{"compound": "5-atom tantalum nucleus on α-cristobalite SiO2(101) bearing 4.9 single (non-geminal) silanols per nm²", "system": "most favorable adsorption geometry found, cluster unreacted with the surface", "method": "r2SCAN+rVV10", "remark": "this method missed its lab check; may include a change of the surface itself; rests on an intact structure that is metastable against reacting with the surface; the program warned about an electronic state", "per-atom dissociation energy of the supported cluster into isolated adatoms [eV]": 3.82, "detachment energy of one atom to an isolated adatom [eV]": 5.55, "formation energy per atom with respect to bulk metal [eV]": 3.26, "E_bind per atom, free-atom reference (positive = stable) [eV]": 5.04, "energy to split into supported clusters of 3 and 2 atoms [eV]": 6.62}